{"formula": "an O vacancy with 2 N in place of 2 O beside it near the interface of amorphous La2O3 on amorphous SiO2", "case": "1.8 Å into the amorphous La2O3 from interface 1", "xc": "HSE06", "remark": "one site in one model; a metastable level; the glass itself may hold the carrier; involves a charge at which two N have bonded as N2 or its anion; the defect moves or rebonds away from this site; includes a wider rearrangement of the stack; an unsure charge correction; this method missed its lab check", "(+2/+1) charge transition level above the a-La₂O₃ VBM [eV]": 4.37}
{"formula": "missing O atom with N added, near the boundary of amorphous La₂O₃ on amorphous HfO₂", "case": "0.5 Å from interface 1 on the amorphous HfO₂ side", "xc": "HISS", "remark": "one site in one model; includes a wider rearrangement of the stack; the same calculation in HSE06 missed its lab check", "(+5/+4) charge transition level above the a-La₂O₃ VBM [eV]": 1.63, "(+4/+3) charge transition level above the a-La₂O₃ VBM [eV]": 2.16, "(+4/-1) charge transition level above the a-La₂O₃ VBM [eV]": 2.28, "(+3/+1) charge transition level above the a-La₂O₃ VBM [eV]": 2.29, "(+1/-1) charge transition level above the a-La₂O₃ VBM [eV]": 2.32}